| formula | space group | theory | mean Br–neighbor distance (10 nearest neighbors) [Å] |
|---|---|---|---|
| PbSbO2Br | P21/m | HSE06 | 3.518 |